| formula | system | method | remark | result |
|---|---|---|---|---|
| a-Al2O3-coated a-InGaZnO4 | Sn on Ga's site with added H (charge +2; 1.1 Å into the amorphous InGaZnO4 from the interface; nearest its centre are O at 0.9 Å, H at 1.2 Å and Sn at 1.2 Å) in a stack | PBEsol on HSE06 geometries | atoms' shifts narrowly missed their lab check; one small model of the interface; includes a wider rearrangement of the stack | initial-state ΔBE(O 1s) due to the defect (single atom, lower ΔBE of 2 site types 3.1 Å from defect center) 0.26 eV; defect-induced ΔEB(O 1s) (initial state, one atom 3.1 Å from the defect center, higher of 2 distinct values there) 0.45 eV; initial-state ΔBE(O 1s) due to the defect (single atom, lower ΔBE of 2 site types 3.2 Å from defect center) 0.06 eV; defect-induced ΔEB(O 1s) (initial state, one atom 3.2 Å from the defect center, higher of 2 distinct values there) 0.44 eV; initial-state shift in the 1s binding energy of one oxygen atom caused by the defect centered 3.3 Å away 0.51 eV; initial-state shift in the 2p binding energy of one zinc atom caused by the defect centered 3.5 Å away 0.31 eV |
| amorphous InGaZnO4 with an amorphous SiO2 overlayer (model #2) | O vacancy with added H (charge +3; 0.3 Å into the amorphous InGaZnO4 from the interface; nearest its centre are H at 0.0 Å, O at 1.0 Å and Zn at 2.5 Å) in a stack | PBEsol on HSE06 geometries | atoms' shifts narrowly missed their lab check; one small model of the interface; includes a wider rearrangement of the stack; atoms move off their sites; the passivant doesn't stay bonded at the defect | initial-state shift in the 1s binding energy of one oxygen atom caused by the defect centered 1.0 Å away 2.43 eV; initial-state ΔBE(Zn 2p) due to the defect (single atom, lower ΔBE of 2 site types 2.5 Å from defect center) 1.06 eV; defect-induced ΔEB(Zn 2p) (initial state, one atom 2.5 Å from the defect center, higher of 2 distinct values there) 1.26 eV; initial-state shift in the 1s binding energy of one oxygen atom caused by the defect centered 2.6 Å away -0.03 eV; initial-state ΔBE(O 1s) due to the defect (single atom, lower ΔBE of 2 site types 2.8 Å from defect center) 1.13 eV; defect-induced ΔEB(O 1s) (initial state, one atom 2.8 Å from the defect center, higher of 2 distinct values there) 1.26 eV |